First-principles data

| formula | space group | system | theory | remark | result |
|---|---|---|---|---|---|
| (101) surface of α-cristobalite SiO2 with 4.9 Q³ silanols/nm² | - | band of the antisymmetric Si-O stretch of O bonded to C and Si (mixed with the skeletal bend at Si bonded to C and three O; one mode per cell) at the reacting site after the step O-H* + Si(nPr)(OMe)3 → O-Si(nPr)(OMe)2* + MeOH, computational cell 1.6 nm² in area | rev-vdW-DF2 | such values missed their lab check in r2SCAN+rVV10; the product may have lower forms | harmonic frequency 772 cm-1 |
| OH/H-terminated Ge(100)-(2×1) (one of each per dimer, all OH on the same side of the dimer row) | - | band of the antisymmetric deformation of CH3 bonded to N (mixed with the antisymmetric deformation of CH3 bonded to C; scissor of CH2 bonded to C and N; 6 modes per cell) at the reacting site after the step O-H* + Hf(NEtMe)4 → O-Hf(NEtMe)3* + HNEtMe, computational cell 1.3 nm² in area | DFT (PBEsol) | the product may have lower forms | harmonic freq. (intensity-weighted avg.) 1414 cm-1 |
| (001) face of silicon (2×1 structure, rest of the surface covered with H) | - | band of the bend of SiH bonded to Cl and two Si (the higher in wavenumber of 2 such; one mode per cell) at the reacting site before the step Cl* + H* → HCl(g) (with both atoms from the first of two neighbouring top atoms that aren't dimerised (SiH-Cl and SiH-H); each site atom also has an outer H), computational cell 2.4 nm² in area | DFT (PBEsol) | - | harmonic frequency 715 cm-1 |
| sapphire (aluminum(III) oxide) | - | silicon on the aluminum site paired with an interstitial hydrogen atom, charge -1, C3 symmetry, local vibrational mode: the 2nd highest of 2, a bend or wag of H across its bonds to Si and Al, 2-fold degenerate | HSE06 at r2SCAN's lattice | - | harmonic vibrational frequency 1299 cm-1 |
| 4H-SiC | P63mc | Mg on Si's site next to interstitial C, 4H polytype, charge 0, C1 symmetry, local vibrational mode: the highest of 2, mainly a stretch of C-C | HSE06 at r2SCAN's lattice | the structure may be metastable in r2SCAN | harmonic vibrational frequency 2041 cm-1 |
| 2H-moly disulfide | P63/mmc, hexagonal | interstitial hydrogen atom, 2H polytype, at the measured lattice, charge 0, Cs symmetry, local vibrational mode: the highest of 3, mainly a stretch of S-H | DFT (PBEsol) | - | harmonic vibrational frequency 1764 cm-1 |
| hydroxylated monoclinic HfO2(001), with 7.6 bridging OH per nm² | - | band of the rock of CH3 bonded to Si (mixed with the antisymmetric Si-C stretch of CH3 bonded to Si; the 2nd highest in wavenumber of 3 such; 2 modes per cell) at the reacting site after the step O-H* + SiMe3(NMe2) → O-SiMe3* + HNMe2, 1.1 nm² cell | rev-vdW-DF2 | such values missed their lab check in r2SCAN+rVV10; the product may have lower forms | harmonic freq. (intensity-weighted avg.) 751 cm-1 |
| β-Si3N4 | P63/m | Ti on Si's site next to interstitial H, charge 0, Cs symmetry, local vibrational mode: the 3rd highest of 3, mostly of atoms other than the defect's H, in a phonon gap | PBEsol at r2SCAN's lattice | its lab check passed, but had no case like this | harmonic vibrational frequency 778 cm-1 |
| AlN(0001) surface with 75% of the surface Al sites terminated by OH and 25% by H2O | - | band of the torsion of OH bonded to Al (mixed with the torsion of OH2 bonded to Al; one mode per cell), computational cell 1.0 nm² in area | DFT (PBEsol) | the slab has an unscreened polarization field | harmonic frequency 658 cm-1 |
| gaseous AlHBr2⁻ | - | doublet, anion of: dibromohydridoaluminium | ωB97X-D3(BJ) | - | ω_1 (harmonic, 6 modes in ascending order) 88 cm-1; ω_2 (harmonic, 6 modes in ascending order) 312 cm-1; ω_3 (harmonic, 6 modes in ascending order) 344 cm-1; ω_4 (harmonic, 6 modes in ascending order) 540 cm-1; ω_5 (harmonic, 6 modes in ascending order) 579 cm-1; ω_6 (harmonic, 6 modes in ascending order) 1763 cm-1 |
| InGaZnO4 | P2/m | Zn on Ga's site next to interstitial H, Ga and Zn ordered in rows, charge 0, Cs symmetry, local vibrational mode: the 2nd highest of 3, a bend or wag of H across its bond to O | HSE06 at r2SCAN's lattice | - | harmonic vibrational frequency 892 cm-1 |